{"formula": "methylated amorphous SiO2 with 2.8 Si-CH3/nm² and 1.4 OH/nm² (model of SiOCH)", "case": "inhibitor layer of CF3COOH (bound by CF3COOH + OH* → C2O2F3* + H2O), 1.45 nm² of surface per supercell", "xc": "r2SCAN+rVV10", "remark": "this method missed its lab check on layers' densities and losses; another form might fill its gaps; one patch of a glass that a learned potential made; the slab may have a lower form; this layer may not form", "areal density at saturation (limit: no sites left, or further molecules bound more than 0.5 eV less strongly than the first) [molecules per nm²]": 0.7}
{"formula": "amorphous Al2O3 with 7.2 OH per nm²", "case": "inhibitor layer of iodoethane (bound by EtI + H* → C2H5* + HI), 1.11 nm² cell", "xc": "ωB97M-V//r2SCAN+rVV10", "remark": "r2SCAN+rVV10 missed its lab check on layers' densities and losses; one patch of a glass that a learned potential made; the full layer is unfavourable at 200 °C and 100 Pa; the slab has a lower form", "areal density at saturation (limit: no sites left, or further molecules bound more than 0.6 eV less strongly than the first) [molecules per nm²]": 5.4}
{"formula": "amorphous Si3N4 with 4.3 NH2 and 4.3 NH per nm²", "case": "inhibitor layer of HCOOH (bound by HCOOH + NH2* → CHO2* + NH3), 1.16 nm² cell", "xc": "HSE06-D3(BJ)//r2SCAN+rVV10", "remark": "r2SCAN+rVV10 missed its lab check on layers' densities and losses; one patch of a glass that a learned potential made; the slab has a lower form", "areal density at saturation (limit: no sites left, or further molecules bound more than 0.6 eV less strongly than the first) [molecules per nm²]": 4.3}